Simulation summary

Compound & Symmetry & System & Functional & Remark & Result \\
\hline
Al on Hf's site in amorphous Hf41Si11N48 & - & mean over sites & r²SCAN & not checked against measurements; a learned potential made the glass & substitution energy (against bulk Al and bulk Hf) 1.81 eV \\
gaseous CHF2Cl & - & name: chlorodifluoromethane & ωB97X-D3(BJ) & - & F-C-H angle 110 degrees \\
anatase titanium dioxide & - & $\mathrm{Ge_{Ti}}$, in its lowest form at each charge & HSE06 & the supercell may bias an open shell's anisotropy; not checked against measurements & slope of the formation energy with tensile biaxial strain in the (001) plane (charge +1, Fermi level at the valence band top) 36 meV/%; slope of the formation energy with tensile strain under uniaxial stress along [100] (charge +1, Fermi level at the valence band top, minimum over orientations) -3 meV/%; slope of the formation energy with tensile strain under uniaxial stress along [100] (charge +1, Fermi level at the valence band top, maximum over orientations) 32 meV/% \\
amorphous SiO$_{2}$ dried to 1.4 free OH per nm², with strained Si atoms exposed & - & reaction Hf(NEtMe)4 → Hf(NEtMe)3* + NEtMe* (with further changes of bonds, opening one of the surface's Si-O bonds; Hf(NEtMe)4 = tetrakis(ethylmethylamido)hafnium), 1.45 nm² cell & optB88-vdW//r2SCAN+rVV10 & not checked against measurements; one patch of a glass that a learned potential made; other bonds change too; the slab has a lower form & reaction energy (from the separated reactants to the adsorbed products, with the surface annealed) -6.07 eV \\
adsorbed CH$_{3}$CHCH on silicon-terminated MoSi$_{2}$(10$\bar{1}$1) (hexagonal polymorph) & - & - & RPBE//rev-vdW-DF2 & the same calculation in rev-vdW-DF2 missed its lab check & formation energy (against CH4(g) and H2(g)) 3.04 eV \\
the gas-phase reaction AsH2(NH2) → AsH2 + NH2 & - & - & CCSD(T)//PBE0-D3(BJ) & not checked against measurements & bond dissociation enthalpy at 298 K 263.9 kJ/mol \\
GaAs & F-43m & Ga on As's site at the Ga core of the 30° Shockley partial, Burgers vector 1/6⟨112⟩, line along ⟨110⟩, glide plane (111), core structure: glide set, with its core atoms paired along the line, one defect per 16.0 Å of line & HSE06 on r2SCAN geometries & the same calculation in r2SCAN missed its lab check in Si & binding energy to the dislocation (positive if they attract, Fermi level at mid-gap, charge 0 at the core and -1 in the bulk) 0.87 eV; binding energy to the dislocation (positive if they attract, charge 0) 1.22 eV; binding energy to the dislocation (positive if they attract, charge -1) 0.46 eV; binding energy to the dislocation (positive if they attract, charge -2) 0.24 eV \\
the reaction CNH* → NH* + C* on Si-terminated PtSi(011) (axes b < a < c) & - & - & harmonic transition-state theory on RPBE//rev-vdW-DF2 & the surface itself rearranges & log10 of the forward rate constant in s⁻¹ (200 °C) -15.1; log10 of the forward rate constant in s⁻¹ (300 °C) -10.5; log10 of the forward rate constant in s⁻¹ (400 °C) -7.2; log10 of the backward rate constant in s⁻¹ (300 °C, per site at unit coverages) 0.7 \\
HfO$_{2}$/SiO$_{2}$ gate stack on Si(110) & - & O atom (bonded to 2 Si at 1.63 Å with an angle of 135°; 1.6 Å into the amorphous SiO2 from the Si/SiO2 interface at the channel's upper face) in a stack & HSE06 & one small model of the interface & intrinsic-atomic-orbital (IAO) charge of O (ground state) -0.93 e \\
Ru(cymene)(chd) adsorbed on Ru(10-15) precovered with 5.9 O per nm² & - & 1.69 nm² cell, chd: 1,3-cyclohexadiene, cymene: p-cymene & r2SCAN+rVV10//rev-vdW-DF2 & the same calculation in rev-vdW-DF2 missed its lab check on clean surfaces; the layer rearranges into a higher form than its reference, and a lower one may exist; an adsorbed state may be short-lived; it may split as it lands; the search may have missed a lower arrangement of the layer & adsorption energy (negative if bound) -3.16 eV; change in adsorption energy from the clean surface (positive if weaker) 3.24 eV \\
pair of neutral As and Bi atoms in vacuum & - & lowest electronic state found, head-on collision, by centre-of-mass energy & scalar-relativistic MP2 & not checked against measurements; lacks spin-orbit coupling, which matters here & distance of closest approach (at 1 eV) 1.907 Å; distance of closest approach (at 3 eV) 1.836 Å; distance of closest approach (at 10 eV) 1.678 Å; distance of closest approach (at 30 eV) 1.465 Å; distance of closest approach (at 100 eV) 1.191 Å \\
the reaction CH3C* → CH3* + C* on Si-terminated Mo3Si(110) & - & - & optB88-vdW//rev-vdW-DF2 & the same calculation in rev-vdW-DF2 missed its lab check & activation barrier from the adsorbed reactant 1.79 eV \\